First-principles data

Compound  Case  Theory  Remark  Result
the gas-phase dissociative ionization e⁻ + CF3CH2I → CF3CHI + H⁺ + 2 e⁻  parent molecule: 1,1,1-trifluoro-2-iodoethane  r2SCAN-D4//ωB97X-D3(BJ)  -  thermochemical threshold at 0 K 17.62 eV
Ti-doped tetragonal Hf0.5Zr0.5O2 (P42/nmc) with 6.25% of the cation sites substituted  in-plane lattice fixed to the polar phase's (111) plane at +3% biaxial strain, most stable orientation of this phase, one Hf15Zr15Ti2O64 special quasirandom structure  DFT-PBEsol  not checked against measurements; the tetragonal cell is distorted, and is tetragonal only on average  smallest pseudocubic lattice constant 5.077 Å; median of the three pseudocubic lattice parameters 5.102 Å; longest pseudocubic lattice constant 5.249 Å
bare Cu(111) surface  reaction AlMe3 → C3H8Al* + H* (by C-H scission; AlMe3 = trimethylaluminium) at a full inhibitor layer of butanethiol (bound by BuSH → C4H9S* + ½ H2; 6.1 per nm²), less one molecule per cell,, 1.48 nm² surface unit cell, gas-phase pressure of 10 Pa  transition-state theory on rev-vdW-DF2//r2SCAN+rVV10  not checked against measurements; an unconfirmed saddle; with estimated vibrations  Arrhenius activation energy E_a with the adsorbed state as initial state, T = 250 °C 1.09 eV; log10[k(250 °C)/s⁻¹] for the adsorbed precursor state reacting 2.4; log k_b (base 10, backward reaction, s⁻¹) at 250 °C 5.1; log10 of the reaction probability at 250 °C -12.3
AsF3⁺ + O + 2e⁻ channel in electron ionization of gaseous AsOF3  -  B2GP-PLYP-D3(BJ)//ωB97X-D3(BJ)  not checked against measurements  thermochemical threshold at 0 K 15.04 eV